Calculated properties

crystal  symmetry  theory  result
aragonite-type NdBO₃  -  r²SCAN  me* 1.80 mₑ
Pd₅RhTe₁₂  C2/m  r²SCAN+rVV10  mean atomic volume 25.5 Å³/atom